DFT results

monoclinic Sn8S4SeTe3 [C2/m], +2% uniaxial strain along [001], other dimensions held / HSE06 hybrid DFT / calculated energy gap: 0.00 eV
Hg3ZnS2Te2 [P3m1], +2.4% biaxial strain in the (0001) plane / OFR2 / volume per atom: 29.3 Å³/atom
Ba2SrCu3In9 [Fmm2] / r2SCAN meta-GGA / density ρ: 6.779 g/cm³ / average nearest-neighbor distance: 2.828 angstrom / lattice parameter along the a axis: 6.663 angstrom / lattice parameter b: 19.93 angstrom / lattice constant c: 11.70 angstrom / average Cu-site bond length (5 nearest neighbors): 2.681 angstrom
orthorhombic zinc metatitanate [Pnma] / r2SCAN meta-GGA / directional harmonic mean hole mass ⟨1/mh*⟩⁻¹: 0.805 m₀ / median photon energy hν for optical transitions: 5.818 eV
YMnFeSi2 [F222], at 12 GPa / r2SCAN meta-GGA / average DOS within approximately ±0.4 eV of the Fermi level: 0.497 states/eV per atom / spin polarisation of the electronic states near the Fermi level: -30.72 % / max. atomic spin moment ms: 2.311 μB
hexagonal krypton [P63/mmc], at 0.5 GPa / DFT-LDA / directional harmonic mean hole mass ⟨1/mh*⟩⁻¹: 1.358 m₀
γ-selenium dioxide [Pmc21], +5.4% shear strain between [001] and [100] / B1WC / calculated direct band gap: 5.134 eV
ε-dititanium nitride [P42/mnm], -1.5% uniaxial strain along [001] / r2SCAN meta-GGA / lattice parameter along the a axis: 4.951 angstrom / lattice constant c: 2.977 angstrom / density ρ: 4.995 g/cm³ / average nearest-neighbor distance: 2.058 angstrom / shortest N–X distance (X in the first shell): 2.058 angstrom / maximum distance from N to its first-shell neighbors: 2.079 angstrom; vs experiment: unstrained Ti2N (P42/mnm): density 4.91 g/cm³ (X-ray density); unstrained Ti2N (ε, tetragonal, P42/mnm): a = 4.94, c = 3.03 Å
MgGeP2 [Amm2] / r2SCAN meta-GGA / average DOS within approximately ±0.4 eV of the Fermi level: 0.179 states/eV per atom / total-energy difference E − E(ordered I-42d): 130.1 meV atom⁻¹
Mg8SeTe7 [Fmm2], -1.5% biaxial strain in the (100) plane / TASK / directional harmonic mean hole mass ⟨1/mh*⟩⁻¹: 0.603 m₀
RuMo4Ni [P3m1], at 2.5 GPa / CHGNet 0.3.0 (machine-learned potential) / volume per atom: 14.7 Å³/atom
monoclinic PtFePdNi [P2/m] / DFT (PBEsol) / average Pt-site bond length (12 nearest neighbors): 2.650 angstrom